Calculated properties

## Hf2Au in I4/mmm
PBE results
remark: doubtful: it includes the strain energy of another functional's geometry
formation energy per atom: -0.46 eV per atom